Crystal  Case  Theory  Remark  min. He ion impact energy for threshold recoil [eV]  min. Ne ion impact energy for threshold recoil [eV]  min. Ar ion impact energy for threshold recoil [eV]  min. Kr ion impact energy for threshold recoil [eV]  min. Xe ion impact energy for threshold recoil [eV]  Knock-on threshold (incident electron energy) [keV]
initially bare TiN(100), then modified (added O: 11.2 per nm²)  recoil ejection of Ti from the surface, kick along the outward normal to the Ti atom, which has 1 Ti-N and 4 Ti-O bonds to the surface and lies 0.42 Å below the highest atom, 0.71 nm² cell at 0 K  r2SCAN molecular dynamics  not checked against measurements; the free atom's calculated spin isn't the real one's; from the kinematics of one elastic head-on hit from behind, so not a sputtering threshold  79.2  27.0  22.7  24.4  28.8  363
4H-SiC(0001), with one OH on each top Si atom  recoil ejection of C from the surface, C atom 2.67 Å below the topmost atom, with 4 C-Si bonds to the surface, recoil along the outward surface normal, 0.98 nm² cell, 0 K  r2SCAN molecular dynamics  not checked against measurements; it passes close to another atom; from the kinematics of one elastic head-on hit from behind, so not a sputtering threshold  27.1  21.7  28.6  46.3  66.2  101